According to r2SCAN+rVV10, orthorhombic NaAgMgI₄ (space group Imma) has a computed lowest direct bandgap including spin-orbit interaction of 2.54 eV.
At the r²SCAN level, Mg3Hf2ZrN6 (space group C2/m) shows a computed lowest direct bandgap including spin-orbit interaction of 2.08 eV.
At the r²SCAN level, triclinic Tl(BF₄)F (space group P1̄) shows a computed lowest direct bandgap including spin-orbit interaction of 3.27 eV.
At the r²SCAN level, tetragonal NaBiF₄ (sodium bismuth fluoride) (space group P4/mmm) shows a computed lowest direct bandgap including spin-orbit interaction of 4.87 eV.